Simulation summary

Task: estimate the DFT (PBEsol) result for a single Cu adatom on Ru(0001) with Zn in a quarter of its top layer (remark: not checked against measurements; the added element's arrangement is assumed).
Answer: E<sub>a</sub> for hopping along the fast-diffusion direction 0.352 eV